wurtzite GaAs (P63mc), Ni substituting for Ga, 1 in 18
functional: r²SCAN
remark: doubtful
substitution energy: 1.64 eV